polar Pca2₁ HfO2 containing Mn on 9.38% of cation sites together with compensating O-site vacancies on 4.69% of O sites, no applied stress, Hf29Mn3O61 quasirandom supercell (one configuration), homogeneous reversal via polar-spacer layer interchange by r²SCAN+rVV10 (remark: the polar phase is strongly distorted) -> average displacement of the anions with respect to the cations 0.423 Å, average dynamical charge per anion along the switching path -1.96 e
Hf0.5Zr0.5O2 (polar orthorhombic, No. 29) doped with In and Ta on 6.25% and 6.25% of the cation sites respectively, unstressed, one Hf14Zr14In2Ta2O64 SQS, uniform polarization inversion, polar → tetragonal → reversed polar by r²SCAN+rVV10 -> average displacement of the anions with respect to the cations 0.570 Å, average dynamical charge per anion along the switching path -1.96 e
polar orthorhombic (Pca21) HfO2 with Y on 3.12% of the cation sites and Nb on 3.12% of the cation sites, stress-free, one quasi-random Hf30YNbO64 cell, uniform polarization reversal with the polar and spacer layers swapping roles by r²SCAN+rVV10 -> average displacement of the anions with respect to the cations 0.570 Å, average dynamical charge per anion along the switching path -1.95 e
polar Pca2₁ Hf0.5Zr0.5O2 containing Sc on 6.25% of cation sites together with compensating O-site vacancies on 1.56% of O sites, Hf15Zr15Sc2O63 SQS (one configuration), (001) film strained biaxially by -1%, collective polarization reversal with role reversal of polar and spacer layers by r²SCAN+rVV10 -> average displacement of the anions with respect to the cations 0.553 Å, average dynamical charge per anion along the switching path -2.00 e
polar Pca2₁ HfO2 containing Ba on 3.12% of cation sites together with compensating O-site vacancies on 1.56% of O sites, biaxially strained (+1%) (111) film, single Hf31BaO63 SQS, coherent polarization reversal through the tetragonal structure by r²SCAN+rVV10 (remark: the tetragonal structure is distorted) -> average displacement of the anions with respect to the cations 0.513 Å, average dynamical charge per anion along the switching path -1.95 e
ZrO2 (polar orthorhombic, No. 29) doped with Y and Ta on 12.5% and 12.5% of the cation sites respectively, unstressed, one Zr24Y4Ta4O64 SQS, uniform polarization inversion, polar → tetragonal → reversed polar by r²SCAN+rVV10 -> average displacement of the anions with respect to the cations 0.563 Å, average dynamical charge per anion along the switching path -1.97 e
polar orthorhombic (Pca21) Hf0.5Zr0.5O2 with Ce on 6.25% of the cation sites, Hf15Zr15Ce2O64 SQS (one configuration), (001) film strained biaxially by -2%, collective polarization reversal with role reversal of polar and spacer layers by r²SCAN+rVV10 -> average displacement of the anions with respect to the cations 0.586 Å, average dynamical charge per anion along the switching path -2.02 e
ZrO2 (polar orthorhombic, No. 29) doped with Y and Ta on 6.25% and 6.25% of the cation sites respectively, biaxially strained (0%) (001) film, single Zr28Y2Ta2O64 SQS, coherent polarization reversal through the tetragonal structure by r²SCAN+rVV10 -> average displacement of the anions with respect to the cations 0.568 Å, average dynamical charge per anion along the switching path -1.97 e
HfO2 (polar orthorhombic, No. 29) doped with Al and Nb on 6.25% and 6.25% of the cation sites respectively, zero external stress, single Hf28Al2Nb2O64 SQS cell, concerted ferroelectric switching by O migration across the cation layers via Pbcm by r²SCAN+rVV10 -> average displacement of the anions with respect to the cations 0.744 Å, average dynamical charge per anion along the switching path -2.03 e
polar orthorhombic (Pca21) HfO2 with Ba on 3.12% of the cation sites and compensating vacancies on 1.56% of the O sites, stress-free, one quasi-random Hf31BaO63 cell, uniform polarization reversal through the tetragonal structure by r²SCAN+rVV10 -> average displacement of the anions with respect to the cations 0.529 Å, average dynamical charge per anion along the switching path -1.95 e
polar Pca2₁ ZrO2 containing Mg on 3.12% of cation sites together with compensating O-site vacancies on 1.56% of O sites, biaxially strained (0%) (111) film, single Zr31MgO63 SQS, coherent polarization reversal through the tetragonal structure by r²SCAN+rVV10 -> average displacement of the anions with respect to the cations 0.536 Å, average dynamical charge per anion along the switching path -1.97 e
wurtzite-type Al0.83Sc0.17N with lanthanum substituted on 8.33% of the cation sites, zero stress, single Al36Sc8La4N48 SQS, homogeneous polarization switching via the nonpolar h-BN-like phase by r²SCAN+rVV10 -> average displacement of the anions with respect to the cations 1.138 Å, average dynamical charge per anion along the switching path -2.98 e
wurtzite-type Al0.67Sc0.33N with lutetium substituted on 4.17% of the cation sites, zero stress, single Al30Sc16Lu2N48 SQS, homogeneous polarization switching via the nonpolar h-BN-like phase by r²SCAN+rVV10 -> average displacement of the anions with respect to the cations 1.022 Å, average dynamical charge per anion along the switching path -3.03 e
polar orthorhombic (Pca21) HfO2 with Zr on 50% of the cation sites, no applied stress, Hf16Zr16O64 quasirandom supercell (one configuration), homogeneous reversal via polar-spacer layer interchange by r²SCAN+rVV10 -> average displacement of the anions with respect to the cations 0.574 Å, average dynamical charge per anion along the switching path -1.96 e
polar orthorhombic (Pca21) ZrO2 with Co on 6.25% of the cation sites and compensating vacancies on 3.12% of the O sites, stress-free, one quasi-random Zr30Co2O62 cell, uniform polarization reversal with oxygen crossing the cation planes, through Pbcm by r²SCAN+rVV10 -> average displacement of the anions with respect to the cations 0.717 Å, average dynamical charge per anion along the switching path -1.97 e
Gd,Ti-codoped polar orthorhombic (Pca2_1) ZrO2 with Gd on 6.25% and Ti on 3.12% of the cation sites and compensating vacancies on 1.56% of the O sites, no applied stress, Zr29Gd2TiO63 quasirandom supercell (one configuration), homogeneous reversal via polar-spacer layer interchange by r²SCAN+rVV10 -> average displacement of the anions with respect to the cations 0.516 Å, average dynamical charge per anion along the switching path -1.97 e